Calculated properties

At the DFT-PBE level, cubic Rb2PtI6 (#225) shows a net magnetic moment of 0.00 μB per atom.
According to r2SCAN+rVV10, Cs2Hg3Te4 (Ibam) has a net magnetic moment of 0.00 μB per atom.
According to DFT (r2SCAN), Ti2AgC (P63/mmc) has a net magnetic moment of 0.14 μB per atom.
At the r2SCAN+rVV10 level, tetragonal LiFe2VS4 (#111) shows a net magnetic moment of 0.00 μB per atom.
According to r2SCAN+U, orthorhombic Co5O8 (#44) has a net magnetic moment of 0.00 μB per atom.
At the DFT-PBE level, ZnRhF7 (Imma) shows a net magnetic moment of 0.00 μB per atom.
According to r2SCAN+rVV10, rhombohedral Ra3As2S8 (#167) has a net magnetic moment of 0.00 μB per atom.
According to DFT (r2SCAN), hexagonal Lu2Cu3Al (#194) has a net magnetic moment of 0.00 μB per atom.